Q: What does r2SCAN+rVV10 give for the reaction Mo(PhEt)(PhEt·H)* + H2 → MoH(PhEt)* + PhEt·H2 on amorphous Ta2O5 with adsorbed O-Mo(PhEt)(PhEt·H)* (OH density 4.7 per nm²) from the addition of bis(ethylbenzene)molybdenum to O-H* with no gas-phase byproduct (1.27 nm² periodic slab model) (remark: one patch of a glass that a learned potential made; the precursor's own reaction is doubtful; the reference surface isn't in its lowest form; the slab has a lower form; the surface rearranged as it relaxed)?
A: The length of the new Mo-H bond in the product is 1.75 Å.

Q: What does r2SCAN+rVV10 give for the reaction Mo(C6H6)(C6H6·H)* + H2 → MoH(C6H6)* + C6H6·H2 on β-Si3N4(0001) with 6.0 OH and 6.0 NH per nm², carrying the product of O-H* + Mo(C6H6)2 → O-Mo(C6H6)(C6H6·H)* (1.50 nm² periodic slab model) (remark: the slab has a lower form)?
A: The length of the new Mo-H bond in the product is 1.71 Å.

Q: What does r2SCAN+rVV10 give for the reaction Mo(NtBu)2(NMe2)* + H2 → MoH(NtBu)2* + HNMe2 on OH-terminated a-HfO2 (6.7 groups/nm²) following O–H* + Mo[NC(CH3)3]2[N(CH3)2]2(g) → O–Mo[NC(CH3)3]2[N(CH3)2]* + HN(CH3)2(g) (2.39 nm² periodic slab model) (remark: one patch of a glass that a learned potential made)?
A: The length of the new Mo-H bond in the product is 1.71 Å.

Task: estimate the r2SCAN+rVV10 result for the reaction Mo(NMe2)3* + H2 → MoH(NMe2)2* + HNMe2 on disordered RuO2 layer on Ru(0001), with 3.8 OH per nm² (a model of ruthenium's native oxide), carrying the product of O-H* + Mo(NMe2)4 → O-Mo(NMe2)3* + HNMe2 (1.57 nm² cell) (remark: one patch of a glass that a learned potential made; the precursor's own reaction is doubtful).
Answer: length of the new Mo-H bond in the product 1.70 Å

Task: estimate the r2SCAN+rVV10 result for the reaction Mo(C6H6)* + H2 → Mo(H2)* + C6H6 (with further changes of bonds, with the co-reactant's H-H bond parted) on Si(100)-(2×1), with one H on each dimer atom, carrying the product of Mo(C6H6)2 → Mo(C6H6)* + C6H6 (1.18 nm² periodic slab model) (remark: other bonds change too; the precursor's own reaction is doubtful; the reference surface isn't in its lowest form; the reference surface relaxed to a lower form).
Answer: length of the new Mo-H bond in the product 1.68 Å